First-principles data

Pt₅NiSi₃ (Amm2)
functional: MS-B86bl
remark: doubtful: it includes the strain energy of another functional's geometry
enthalpy of formation: -0.65 eV atom⁻¹